Computed values

1. RbTiO(AsO4) [Pna2_1]: r2SCAN n(As 4p) per atom summed over filled states 1.2, As 4p-band center vs. VBM (occupied states) -4.50 eV, n(O 2p) per atom summed over filled states 5.0, O 2p-band center vs. VBM (occupied states) -2.01 eV
2. GaSnSe [R-3m]: r2SCAN+rVV10 n(Ga 4s) per atom summed over filled states 1.2, gallium 4s band centre (filled states only, Fermi level at zero) -7.61 eV, n(Ga 4p) per atom summed over filled states 1.7, n(Sn 5s) per atom summed over filled states 1.3, tin 5s band centre (filled states only, Fermi level at zero) -8.20 eV, n(Sn 5p) per atom summed over filled states 2.7
3. PbAuO2 [P-1]: r2SCAN n(O 2p) per atom summed over filled states 4.9, O 2p-band center vs. VBM (occupied states) -3.63 eV
4. K5AuO2Br2 [Pbam]: r2SCAN+rVV10 n(Br 4p) per atom summed over filled states 5.7, Br 4p-band center vs. VBM (occupied states) -3.49 eV
5. Pd8SbAs2 [C2/m]: r2SCAN n(Pd 4d) per atom summed over filled states 9.3, palladium 4d band centre (filled states only, Fermi level at zero) -3.04 eV, n(Sb 5s) per atom summed over filled states 1.6, antimony 5s band centre (filled states only, Fermi level at zero) -10.29 eV, n(Sb 5p) per atom summed over filled states 3.3, antimony 5p band centre (filled states only, Fermi level at zero) -4.30 eV
6. NiCuGa6 [Cmmm]: r2SCAN n(Ni 3d) per atom summed over filled states 8.9, nickel 3d band centre (filled states only, Fermi level at zero) -2.48 eV, n(Cu 3d) per atom summed over filled states 9.6, copper 3d band centre (filled states only, Fermi level at zero) -4.20 eV, n(Ga 4s) per atom summed over filled states 1.1, gallium 4s band centre (filled states only, Fermi level at zero) -6.56 eV
7. TiCrGeC [P-3m1]: r2SCAN n(Ti 3d) per atom summed over filled states 2.9, titanium 3d band centre (filled states only, Fermi level at zero) -2.73 eV, n(Cr 3d) per atom summed over filled states 5.0, chromium 3d band centre (filled states only, Fermi level at zero) -2.72 eV, n(Ge 4s) per atom summed over filled states 1.5, germanium 4s band centre (filled states only, Fermi level at zero) -8.80 eV
8. KGa(CO3)2 [R-3]: r2SCAN n(C 2p) per atom summed over filled states 1.4, C 2p-band center vs. VBM (occupied states) -5.90 eV, n(O 2p) per atom summed over filled states 4.8, O 2p-band center vs. VBM (occupied states) -3.04 eV
9. RhBiP [P2_1/c]: r2SCAN n(P 3p) per atom summed over filled states 3.4, phosphorus 3p band centre (filled states only, Fermi level at zero) -3.97 eV
10. Rb2CdGeI6 [R-3]: r2SCAN+rVV10 n(Ge 4p) per atom summed over filled states 1.9, n(I 5p) per atom summed over filled states 5.5, I 5p-band center vs. VBM (occupied states) -1.68 eV
11. NaReF8 [P4/nmm]: r2SCAN n(Re 5d) per atom summed over filled states 3.4, Re 5d-band center vs. VBM (occupied states) -5.52 eV, n(F 2p) per atom summed over filled states 5.4, F 2p-band center vs. VBM (occupied states) -2.30 eV
12. Ti8Bi9 [P4/nmm]: r2SCAN n(Ti 3d) per atom summed over filled states 2.9, titanium 3d band centre (filled states only, Fermi level at zero) -1.53 eV, n(Bi 6s) per atom summed over filled states 1.8, bismuth 6s band centre (filled states only, Fermi level at zero) -11.21 eV, n(Bi 6p) per atom summed over filled states 3.5, bismuth 6p band centre (filled states only, Fermi level at zero) -2.99 eV